Calculated properties

Task: estimate the DFT (r2SCAN) result for Ni3Cu4Zn2 (space group C2/m).
Answer: nickel 3d density of states at the Fermi energy per eV per nickel atom 0.85, copper 3d density of states at the Fermi energy per eV per copper atom 0.12 and zinc 3d density of states at the Fermi energy per eV per zinc atom 0.012

Task: estimate the DFT (r2SCAN) result for monoclinic Zn₃Ag₂Cu₂ (space group C2/m).
Answer: ρλ along the worst axis 10.2 ×10⁻¹⁶ Ω m²